Relaxed structures from a DFT study of the gas-phase ligand exchange TiHBr3 + BH3 → TiH2Br2 + BH2Br

They can include metastable forms and fragments. Learned potentials proposed many of the starting structures.

The reactants' complex (1 B, 3 Br, 4 H and 1 Ti atoms, singlet), relaxed in ωB97X-D3(BJ):
9
pbc="F F F"
Ti 0.084 0.823 0.224
Br -0.464 1.1 2.455
Br 2.267 1.515 -0.107
Br -1.324 2.141 -1.057
H -1.169 -0.644 0.092
B -0.121 -1.199 -0.326
H 0.703 -0.971 0.595
H 0.26 -0.426 -1.24
H -0.236 -2.339 -0.636

An intermediate (1 B, 3 Br, 4 H and 1 Ti atoms, singlet), relaxed in ωB97X-D3(BJ):
9
pbc="F F F"
Ti 0.618 0.572 0.364
Br 0.099 2.755 0.925
Br 2.804 -0.06 0.778
Br 0.181 0.294 -2.128
H -0.015 -0.112 1.711
B -0.838 -0.768 -0.653
H -1.288 0.142 0.07
H 0.093 -1.295 -0.014
H -1.655 -1.529 -1.053
